Calculated properties

La–Ce co-doped polar o-phase ZrO$_2$ (Pca2_1) with La on 12.5% and Ce on 6.25% of cation sites, compensated by vacancies on 3.12% of O sites, stress-free, one Zr$_{26}$La$_4$Ce$_2$O$_{62}$ SQS, monodomain, 1 = long axis, 3 = polarization direction with fluorite as the nonpolar reference
functional: DFT-LDA
remark: not checked against measurements; the polar phase is strongly distorted
piezoelectric strain coefficient d$_{33}$: -2.8 pm/V
piezoelectric strain coefficient d$_{31}$: 3.1 pm/V
piezoelectric strain coefficient d$_{32}$: -0.2 pm/V
piezoelectric strain coefficient d$_{15}$: 5.5 pm/V
piezoelectric strain coefficient d$_{24}$: 11.5 pm/V
clamped-film piezoelectric coefficient d33,f along c: -1.77 pm/V

gaseous SbO2Br, name: bromodioxoantimony
functional: binary-encounter-Bethe (BEB) theory on Hartree-Fock orbitals with an ωB97M-V threshold
remark: not checked against measurements
maximum total electron-impact ionization cross section: 9.55 Å²
position of the maximum in the electron ionisation cross-section: 78 eV

tetragonal P42/nmc Hf$_{0.5}$Zr$_{0.5}$O$_2$ with Ce substituting 12.5% of the cations, on a (111) polar-phase template at -2% epitaxial strain, in its own energetically favored orientation, one Hf$_{14}$Zr$_{14}$Ce$_4$O$_{64}$ quasirandom configuration
functional: GGA-PBEsol
remark: not checked against measurements; the tetragonal cell is distorted, and is tetragonal only on average
mean electronic dielectric constant: 5.64

Rh(CH2CHCH2)(CO)2 adsorbed on Al/Rh-terminated RhAl(110)
functional: rev-vdW-DF2
d$_{min}$(Rh–Al), adsorbate Rh to surface Al: 2.44 Å
minimum Rh(ads)-Rh(surf) bond distance: 2.79 Å
d$_{min}$(C–Rh), adsorbate C to surface Rh: 1.97 Å
length of the longest Rh-C bond within the adsorbed species: 2.19 Å
length of the C–C bond in the adsorbed state: 1.41 Å
adsorbate C–O bond length: 1.18 Å